Computed values

compound & space group & system & theory & remark & result \\
\hline
Sb$_2$WO$_6$ & #12 & - & r²SCAN & - & m$_e$* 0.97 mₑ \\
C$_{28}$H$_{30}$O$_2$S$_2$ & #2 & pressure: 4 GPa & HSE06+D3(BJ) & - & theoretical electronic band gap 1.1 eV \\
Rb$_2$NiF$_5$ & #123 & nonmagnetic calculation & WC & doubtful: it includes the strain energy of another functional's geometry & energy with respect to the ferromagnetically initialized state 1.05 meV per Ni atom \\
YLuN$_2$ & #164 & pressure: 4 GPa & MS1 & - & median energy of optical transitions 3.630 eV \\